Calculated properties

When WMo3Te8 (Pm) (-1.5% biaxial strain in the (001) plane) is calculated with rev-vdW-DF2, the D(E) averaged from about 0.4 eV below to about 0.4 eV above EF is 0.338 states/eV per atom. We ran r²SCAN on Pd4 Y3 (#148) (+4.5% uniaxial strain along [0001], other dimensions held) and found that its D(E) averaged from about 0.4 eV below to about 0.4 eV above EF is 0.501 states/eV per atom, its strain energy per atom is 17.39 meV atom⁻¹ and its uniaxial stress (+ tensile, − compressive) is 5.699 GPa. We ran RPBE on ordered PtNi3Ge0.5Si3.5 (#6) and found that its D(E) averaged from about 0.4 eV below to about 0.4 eV above EF is 0.306 states/eV per atom. When Cu1 Ni5 Se6 (#148) is calculated with LDA, the D(E) averaged from about 0.4 eV below to about 0.4 eV above EF is 0.633 states/eV per atom. We ran LDA (VWN) on WReS2Se2 (Pm) and found that its D(E) averaged from about 0.4 eV below to about 0.4 eV above EF is 0.184 states/eV per atom. When VTaNbC3 (C2/m) (C2/m order with 56% unlike pairs) is calculated with PBEsol, the D(E) averaged from about 0.4 eV below to about 0.4 eV above EF is 0.421 states/eV per atom and the total energy minus that of the C2/m configuration in which 67% of pairs are unlike is 0.656 meV atom⁻¹. When N6 Nb1 Ta4 V1 (#174) (at 5 GPa) is calculated with LAK, the D(E) averaged from about 0.4 eV below to about 0.4 eV above EF is 0.143 states/eV per atom. We ran PBE on Hf2 N4 Nb1 Ti1 (#74) (Imma order with 46% unlike pairs) and found that its D(E) averaged from about 0.4 eV below to about 0.4 eV above EF is 0.377 states/eV per atom and its energy relative to the ordered P2/m structure is 0.489 meV atom⁻¹. We ran PBE on ordered TiTa0.5Nb0.5Co4 (#160) (at 5 GPa) and found that its D(E) averaged from about 0.4 eV below to about 0.4 eV above EF is 1.431 states/eV per atom. When Hf2 Se8 Ta1 Zr1 (#10) (+1% uniaxial strain along [010]) is calculated with r²SCAN (remark: doubtful), the D(E) averaged from about 0.4 eV below to about 0.4 eV above EF is 0.246 states/eV per atom. We ran PBE on ordered VTa0.5Nb0.5O4 (#44) (-2.4% uniaxial strain along [010], other dimensions held) and found that its D(E) averaged from about 0.4 eV below to about 0.4 eV above EF is 0.369 states/eV per atom, its spin polarization ratio near the Fermi energy is 91.47 %, its maximum local spin moment is 1.740 μ_B, its strain energy per atom is 10.05 meV atom⁻¹ and its uniaxial stress (+ tensile, − compressive) is -11.76 GPa. When Al8 Co1 Ni7 (#47) (+1% biaxial strain in the (001) plane, other dimensions held) is calculated with PBE, the D(E) averaged from about 0.4 eV below to about 0.4 eV above EF is 0.475 states/eV per atom, the spin polarization ratio near the Fermi energy is -3.16 %, the maximum local spin moment is 0.548 μ_B, the strain energy per atom is 2.362 meV atom⁻¹ and the ⟨σ∥⟩ (tension positive) is 3.291 GPa. When Mo5 N8 Nb3 (#8) is calculated with PBE (remark: doubtful: the differences between the cells may be largely numerical noise or rounding), the D(E) averaged from about 0.4 eV below to about 0.4 eV above EF is 0.450 states/eV per atom. We ran PBE on Fe3 Ga1 Ta2 (#194) and found that its D(E) averaged from about 0.4 eV below to about 0.4 eV above EF is 0.844 states/eV per atom, its spin polarization ratio near the Fermi energy is 15.20 % and its maximum local spin moment is 1.616 μ_B. When ordered NiGe0.25Si0.75 (#4) is calculated with PBEsol, the D(E) averaged from about 0.4 eV below to about 0.4 eV above EF is 0.289 states/eV per atom. We ran LDA on Ni6MoSi6 (P6/mmm) (remark: doubtful) and found that its D(E) averaged from about 0.4 eV below to about 0.4 eV above EF is 0.427 states/eV per atom. When Sn3Si3C2Ge4 (Pmm2) (+1% biaxial strain in the (100) plane) is calculated with PBEsol, the D(E) averaged from about 0.4 eV below to about 0.4 eV above EF is 0.170 states/eV per atom, the strain energy per atom is 1.381 meV atom⁻¹ and the ⟨σ∥⟩ (tension positive) is 1.350 GPa. We ran PBE on Nb7Co6 mu phase (-1% biaxial strain in the (0001) plane) and found that its D(E) averaged from about 0.4 eV below to about 0.4 eV above EF is 1.063 states/eV per atom. We ran GFN1-xTB (tight binding) on C6 Si5 Ta1 (#156) (+2% biaxial strain in the (0001) plane) and found that its D(E) averaged from about 0.4 eV below to about 0.4 eV above EF is 0.218 states/eV per atom, its strain energy per atom is 12.20 meV atom⁻¹ and its ⟨σ∥⟩ (tension positive) is 8.136 GPa. We ran PBE on MoMn (P4/mmm) and found that its D(E) averaged from about 0.4 eV below to about 0.4 eV above EF is 1.284 states/eV per atom and its maximum local spin moment is 0.983 μ_B. We ran rev-vdW-DF2 on HfZr2NbO8 (Pmm2) (+2% biaxial strain in the (001) plane) (remark: doubtful) and found that its D(E) averaged from about 0.4 eV below to about 0.4 eV above EF is 0.248 states/eV per atom. When Ge4 Ni7 Pd1 Si4 (#6) (+1.6% uniaxial strain along [001]) is calculated with PBEsol, the D(E) averaged from about 0.4 eV below to about 0.4 eV above EF is 0.307 states/eV per atom, the strain energy per atom is 0.988 meV atom⁻¹ and the uniaxial stress (+ tensile, − compressive) is 1.714 GPa. When ZnCdPbO3 (P4mm) (on the lattice of ZnCdSnO3) is calculated with LDA, the D(E) averaged from about 0.4 eV below to about 0.4 eV above EF is 0.086 states/eV per atom. We ran r²SCAN on TaNb2W3C5 (Cm) (+2% biaxial strain in the (010) plane) and found that its D(E) averaged from about 0.4 eV below to about 0.4 eV above EF is 0.387 states/eV per atom, its strain energy per atom is 14.71 meV atom⁻¹ and its ⟨σ∥⟩ (tension positive) is 9.800 GPa.